Simulation summary

* bcc Mo Σ19 (116)[1-10] symmetric tilt grain boundary containing N, most stable site, solute coverage of 1 atom per 0.61 nm²: r²SCAN shortest N-Mo distance from the solute 2.08 Å, q_Bader of the N solute -1.50 e, V_Voronoi of the N solute 10.2 Å³